Computed values

Formula & Symmetry & Case & Method & Result \\
\hline
3.3 µm 4H-BN drift layer doped at 7×10¹⁵ cm⁻³ & - & - & PBEsol & formation energy relative to the binaries 6.9 meV atom⁻¹ \\
HO–Si–CH2–Si(O)–CH3 dimers at +1.5% strain & - & - & PBE & strain and crowding energy E$_{strain}$+crowding 0.95 eV per dimer \\
Y6H8Se5 & R3m & - & r2SCAN+rVV10 & E$_{form}$ -1.4 eV per atom \\
NiGeTe & Pca2$_{1}$ & - & r²SCAN & magnetization M 0.0 Bohr magnetons per atom \\
CaPtCd & Pnma & (1 0 1) facet & r²SCAN & WF 3.0 eV \\
SnSe with 10^17 lithium dopant atoms per cubic centimetre, synthesized at 700 °C with the anion share set to 1 & - & - & VASP (PBEsol with hybrid band edges) & log10 of the p-type carrier density in 1/cm³ 19.75; compensating charge density (log10 of the value in cm⁻³) 15.94 \\
Co$_{7}$Al$_{8}$ & P4/m & - & r²SCAN & E$_{form}$ -0.5 eV per atom \\
CdTe with 10^19.9 sodium dopant atoms per cubic centimetre, synthesized at 650 °C with the anion share set to 1 & - & - & VASP (PBEsol) & compensating charge density (log10 of the value in cm⁻³) 18.98 \\
Ta$_{5}$Si$_{2}$Sb & I4/mcm & (0 0 1) facet & r2SCAN+rVV10 & surface energy γ 2.3 J/m^2 \\
Ti/ZnS(1 ML)/Si(110) & - & - & our DFT code (PBE) & electron injection barrier 1.12 eV; slope parameter S 0.16 \\
ZnAl$_{2}$S$_{4}$ & P2$_{1}$/m & (0 0 1) facet & r2SCAN+rVV10 & ionization potential (IP) 7.0 eV \\
ScNb4 & P4/nmm & - & PBE & E$_{form}$ 0.0 eV per atom \\